HfZrO4 (space group Pc), Au on Hf's site, net spin 0 μB at charge -1 and 1 μB at charge -2
functional: DD-r2SCAN
remark: such barriers missed their lab check, and real ones can be far lower
classical capture barrier from the configuration-coordinate curves (electron capture at charge -1): 0.58 eV
Marcus capture barrier (electron capture at charge -1): 0.58 eV

α-quartz silicon(IV) oxide (space group P3_221, No. 154), Ge-Al pair (Ge_{Si}–Al_{Si}), net spin 1 μB at charge 0 and 0 μB at charge -1
functional: DD-r2SCAN
remark: from an extrapolated curve; such barriers missed their lab check, and real ones can be far lower
classical capture barrier from the configuration-coordinate curves (hole capture at charge -1): 0.70 eV

MgO (magnesium monoxide), Os-for-Mg substitution (Os_{Mg}), net spin 1 μB at charge +1 and 0 μB at charge 0
functional: HISS
remark: the carrier changes its orbital on the way; such barriers missed their lab check, and real ones can be far lower
classical capture barrier from the configuration-coordinate curves (electron capture at charge +1): 1.10 eV
Marcus capture barrier (electron capture at charge +1): 1.10 eV
Marcus capture barrier (hole capture at charge 0): 1.73 eV

AlN (aluminium nitride), H-Ti pair (H_{i}–Ti_{Al}), net spin 0 μB at charge +2 and 1 μB at charge +1, in a metastable form at charge +1
functional: DD-r2SCAN
remark: one charge is never the lowest (negative U); the pair isn't bound at some charges; such barriers missed their lab check, and real ones can be far lower
classical capture barrier from the configuration-coordinate curves (electron capture at charge +2): 1.76 eV
Marcus capture barrier (electron capture at charge +2): 1.45 eV
classical capture barrier from the configuration-coordinate curves (hole capture at charge +1): 1.97 eV
Marcus capture barrier (hole capture at charge +1): 1.70 eV

GaN (gallium mononitride), F-Li pair (F_{i}–Li_{Ga}), net spin 0 μB at charge -1 and 1 μB at charge -2
functional: r2SCAN
remark: a lower electronic state was found; one vibration describes it poorly; such barriers missed their lab check, and real ones can be far lower
classical capture barrier from the configuration-coordinate curves (electron capture at charge -1): 0.45 eV
classical capture barrier from the configuration-coordinate curves (hole capture at charge -2): 0.01 eV

Si (elemental silicon), Bi-Bi pair (Bi_{Si}–Bi_{Si}), net spin 1 μB at charge +1 and 0 μB at charge 0
functional: r2SCAN
remark: one charge is never the lowest (negative U); it has rearranged away from the named sites; the pair isn't bound at some charges; one vibration describes it poorly; from an extrapolated curve; such barriers missed their lab check, and real ones can be far lower
classical capture barrier from the configuration-coordinate curves (electron capture at charge +1): 0.00 eV
classical capture barrier from the configuration-coordinate curves (hole capture at charge 0): 0.17 eV

monoclinic gallium sesquioxide, P-for-O substitution (P_{O}), on the O site with 3 Ga neighbours at a mean 1.91 Å, net spin 0 μB at charge +1 and 1 μB at charge 0, in a metastable form at charge +1
functional: r2SCAN
remark: a lower electronic state was found; one charge is never the lowest (negative U); one vibration describes it poorly; the host also self-traps holes; such barriers missed their lab check, and real ones can be far lower
classical capture barrier from the configuration-coordinate curves (hole capture at charge 0): 0.02 eV

ferroelectric orthorhombic hafnium(IV) oxide, W-for-Hf substitution (W_{Hf}), net spin 2 μB at charge -2 and 1 μB at charge -3
functional: DD-r2SCAN
remark: one charge is never the lowest (negative U); such barriers missed their lab check, and real ones can be far lower
classical capture barrier from the configuration-coordinate curves (electron capture at charge -2): 0.00 eV
Marcus capture barrier (electron capture at charge -2): 0.00 eV